Computed values

When Co diffusion along the coincidence interface of Cu(111) with two sheets of graphene (lattice-matched at 12:13 surface cells with a 16.1° twist, mismatch strain of -1.5% and -1.5% taken up by graphene) is calculated with RPBE+D4 (remark: the same calculation in r2SCAN missed its lab check; an idealized interface), the substitutional Co energy relative to the most stable Co site there is 0.00 eV and the energy of the Co–vacancy pair on the Cu lattice sites above the Co ground-state configuration there is 1.16 eV.

When Co diffusion in Ru (bulk) is calculated with DFT (r2SCAN) (remark: this method missed its lab check), the substitutional Co energy relative to the most stable Co site there is 0.00 eV and the energy of the Co–vacancy pair on the Ru lattice sites above the Co ground-state configuration there is 2.76 eV.